First-principles data

Q: What does r²SCAN+rVV10 give for Tm2GeTe4 in No. 13?
A: The ρ is 6.98 g/cm³ and the formation energy ΔEcp relative to the most competing phases is 29 meV/atom.

Q: What does r²SCAN give for intermetallic Ta9Os15Al8 in No. 216?
A: The enthalpy of formation is -0.58 eV atom⁻¹.

Task: estimate the r²SCAN result for barium rhodium tantalum oxide (Ba2RhTaO6) in No. 225.
Answer: net magnetization 0.00 μB per atom

Q: What does r²SCAN+rVV10 give for rhenium palladium phosphide (RePdP2) in No. 11?
A: The enthalpy of formation is -0.39 eV atom⁻¹.

Task: estimate the r²SCAN result for SiB4CO6 in No. 216.
Answer: volume 7.4 Å³/atom

Q: What does r²SCAN give for the (112) surface of HoRuB2 in Pnma?
A: The surface energy is 2.19 J/m².

Task: estimate the r²SCAN+DMFT at 600 K with a fixed double counting, paramagnetic result for LaCo4Ru in Cmmm (double counting: fixed, bands: r2scan, kelvin: 600).
Answer: PM-state E_gap (DMFT) 0.0 eV, DMFT long-time local moment along one axis in the paramagnetic state, maximum over sites 0.66 Bohr magnetons and maximum instantaneous local moment along a single axis (DMFT) 1.55 Bohr magnetons

Q: What does r²SCAN+U give for FeInHf2O6 in Pc?
A: The highest magnetic moment on any atom is 3.42 Bohr magnetons, the spontaneous magnetization is 0.00 T and the energy advantage of parallel spin alignment over the best alternative arrangement is -27 meV per magnetic atom.

Q: What does r²SCAN give for iron aluminum germanide (Fe6Al9Ge) in No. 99?
A: The ρ is 5.41 g/cm³, the formation energy ΔEcp relative to the most competing phases is 47 meV/atom, the cohesive energy (E_coh) is 4.20 eV atom⁻¹ and the density of states at the Fermi energy is 0.25 per eV per atom.

Q: What does r²SCAN give for lithium cobalt germanide (LiCoGe) in No. 129?
A: The enthalpy of formation is -0.23 eV atom⁻¹.

Q: What does r²SCAN+rVV10 give for Y2ZrN2S2 in P21/c?
A: The enthalpy of formation is -2.17 eV atom⁻¹.

Q: What does r²SCAN give for barium zirconium oxide (BaZrO2) in No. 99?
A: The volume is 19.9 Å³/atom.

Q: What does HSE give for Ti2InN MAX phase?
A: The highest magnetic moment on any atom is 0.11 Bohr magnetons and the spontaneous magnetization is 0.07 T.

Q: What does r²SCAN give for Pt3Ge5 in P21?
A: The ρ is 11.00 g/cm³, the formation energy ΔEcp relative to the most competing phases is 10 meV/atom, the cohesive energy (E_coh) is 4.93 eV atom⁻¹ and the density of states at the Fermi energy is 0.28 per eV per atom.

Task: estimate the r²SCAN result for copper oxide (Cu3O4) in No. 223.
Answer: volume 10.3 Å³/atom

Task: estimate the r²SCAN+rVV10 result for magnesium scandium tantalum sulfide (MgSc2TaS6) in No. 12.
Answer: volume 20.2 Å³/atom